DFT results

Ba₂RhPtGa₆ (space group #166) by DFT-r2SCAN → volume 22.2 Å³/atom
Y₃ZnIn₂ (space group #123) by DFT-r2SCAN → nearest neighbours (Y–Zn) 3.09 Å, nearest neighbours (Y–In) 3.24 Å
C₆H₁₀CdCl₄N₂ (space group #14) by r2SCAN+rVV10 → hole mass (at 2° from the normal to the bc plane) 0.96 m_e, hole mass (along b) 1.9 m_e, hole mass (at 2° from c) 2.1 m_e
BaCu₂Bi₂ (space group #129) by r2SCAN+rVV10 → permittivity at 633 nm (ε1) 9.8, permittivity at 633 nm (ε2) 15
CuRe₂(NH₃)₄O₈ (space group #2) by r2SCAN+U+rVV10 → field gradient Vzz (Cu) -9.05 ×10²¹ V/m², field gradient's asymmetry (Cu) 0.04, quadrupole coupling size (Cu) 48.2 MHz, highest NQR line (Cu) 24.1 MHz, field gradient Vzz (Re) 8.77 ×10²¹ V/m², field gradient's asymmetry (Re) 0.33
Sr₅Pt₂Zn₅ (space group #12) by DFT-r2SCAN → volume 27.3 Å³/atom
BiMg2IrO8 (space group Cmmm) by DFT-r2SCAN → mean Bader charge (Bi) 2.56 e, mean Bader charge (Mg) 1.77 e, mean Bader charge (Ir) 2.47 e, mean Bader charge (O) -1.07 e
HfV₂Fe₉ (space group #166) by DFT-r2SCAN → field gradient Vzz (Hf) 20.6 ×10²¹ V/m², field gradient's asymmetry (Hf) 0.00, quadrupole coupling size (Hf) 1682 MHz, highest NQR line (Hf) 360 MHz, field gradient Vzz (V) 1.17 ×10²¹ V/m², field gradient's asymmetry (V) 0.00